Crystal; Space group; Case; Method; Average DOS within approximately ±0.4 eV of the Fermi level [states/eV per atom]
IrPtPd2Si4; Pm, #6; neutral Pd vacancy defect (Vac_Pd) (next to 2 Pd, 2 Pt and 6 Si), 32-site supercell; r2SCAN; 0.221